Calculated properties

Q: What does r2SCAN+rVV10 give for a neutral F vacancy in HgSnF6 in No. 148 (F-rich chemical potentials)?
A: The defect formation enthalpy ΔHf is 4.30 eV.

Q: What does r2SCAN+rVV10 give for a neutral In vacancy in indium vanadate in No. 63 (In-rich chemical potentials)?
A: The defect formation enthalpy ΔHf is 9.96 eV.

Task: estimate the r2SCAN result for a neutral Cr vacancy in YCrO4F in No. 12 (Cr-rich chemical potentials).
Answer: defect formation enthalpy ΔHf 10.18 eV

Task: estimate the r2SCAN result for a neutral Fe vacancy in ScFe6Ge6 in P6/mmm (Fe-rich).
Answer: defect formation enthalpy ΔHf 1.00 eV

Q: What does HSE06 give for a neutral O vacancy in Ag2Zn(CO3)2 in No. 148 (O-rich chemical potentials)?
A: The defect formation enthalpy ΔHf is 3.64 eV.

Task: estimate the r2SCAN result for a neutral O vacancy in ErIrO4 in No. 14 (O-rich chemical potentials).
Answer: defect formation enthalpy ΔHf 2.81 eV

Task: estimate the r2SCAN result for a neutral Ga vacancy in Pt2Ga3 in No. 164 (Ga-rich chemical potentials).
Answer: defect formation enthalpy ΔHf 1.02 eV

Task: estimate the r2SCAN result for a neutral Zn vacancy in CaAu4Zn2 in I4/mmm (Zn-rich).
Answer: defect formation enthalpy ΔHf 1.00 eV

Q: What does r2SCAN give for a neutral In vacancy in BaAgIn3 in I4mm (In-rich)?
A: The defect formation enthalpy ΔHf is 1.22 eV.

Task: estimate the r2SCAN result for a neutral Th vacancy in NdTh2Pd2Si4 in No. 12 (Th-rich chemical potentials).
Answer: defect formation enthalpy ΔHf 4.79 eV

Task: estimate the r2SCAN+rVV10 result for a neutral S vacancy in CuGaTeS in Cc (S-rich).
Answer: defect formation enthalpy ΔHf 2.89 eV

Q: What does r2SCAN+rVV10 give for a neutral Zn vacancy in K2Zn3Se4 in No. 72 (Zn-rich chemical potentials)?
A: The defect formation enthalpy ΔHf is 2.70 eV.

Q: What does PBEsol give for a neutral Pt vacancy in BaPt in No. 194 (Pt-rich chemical potentials)?
A: The defect formation enthalpy ΔHf is 1.69 eV.

Task: estimate the r2SCAN result for a neutral Cr vacancy in MgInCrS4 in No. 74 (Cr-rich chemical potentials).
Answer: defect formation enthalpy ΔHf 5.82 eV

Task: estimate the r2SCAN result for a neutral Mn vacancy in MnFe4Al3 in P4/mmm (Mn-rich).
Answer: defect formation enthalpy ΔHf 1.50 eV

Task: estimate the r2SCAN result for a neutral Zn vacancy in BaPd3Zn2 in No. 191 (Zn-rich chemical potentials).
Answer: defect formation enthalpy ΔHf 1.44 eV

Q: What does HSE06 give for a neutral O vacancy in Ga4Al2O9 in No. 12 (O-rich chemical potentials)?
A: The defect formation enthalpy ΔHf is 4.15 eV.

Task: estimate the r2SCAN result for a neutral N vacancy in Ti2AlN MAX phase (N-rich chemical potentials).
Answer: defect formation enthalpy ΔHf 5.08 eV

Task: estimate the r2SCAN+rVV10 result for a neutral Ag vacancy in AgZn2InTe4 in No. 121 (Ag-rich chemical potentials).
Answer: defect formation enthalpy ΔHf 0.60 eV

Task: estimate the r2SCAN result for a neutral Ti vacancy in Ti2NbSi in Cmcm (Ti-rich).
Answer: defect formation enthalpy ΔHf 3.25 eV

Q: What does r2SCAN give for a neutral N vacancy in La4Zn2N in No. 12 (N-rich chemical potentials)?
A: The defect formation enthalpy ΔHf is 3.06 eV.

Q: What does r2SCAN+rVV10 give for a neutral Cd vacancy in Mg2Cd2TeSe3 in No. 5 (Cd-rich chemical potentials)?
A: The defect formation enthalpy ΔHf is 3.58 eV.

Task: estimate the r2SCAN result for a neutral Ni vacancy in Zr2CoNi6 in No. 12 (Ni-rich chemical potentials).
Answer: defect formation enthalpy ΔHf 1.65 eV

Q: What does r2SCAN give for a neutral Rh vacancy in LaRhS3 in Pnma (Rh-rich)?
A: The defect formation enthalpy ΔHf is 3.09 eV.